Computed values

According to DFT-HSE06, Pd on Si's site in 3C-SiC (F-43m) (with the pure elements as reservoirs) (remark: a hybrid suits this metal reservoir poorly; not checked against measurements) has an E_form (EF at midgap) of 5.63 eV, a ground-state defect charge for EF − EV = Eg/2 of 0.00 e, a defect formation energy of the +2 charge state for EF at the valence band edge of 4.11 eV, a defect formation energy of the +1 charge state for EF at the valence band edge of 4.61 eV, a defect formation energy of the 0 charge state for EF at the valence band edge of 5.63 eV and a defect formation energy of the -1 charge state for EF at the valence band edge of 7.17 eV. According to DFT-HSE06, an interstitial H atom (Hᵢ) in ZrO₂ (P4₂/nmc) (with the pure elements as reservoirs) (remark: not checked against measurements) has an E_form (EF at midgap) of 0.30 eV, a ground-state defect charge for EF − EV = Eg/2 of 1 e, a defect formation energy of the +1 charge state for EF at the valence band edge of -2.56 eV and a defect formation energy of the -1 charge state for EF at the valence band edge of 5.66 eV.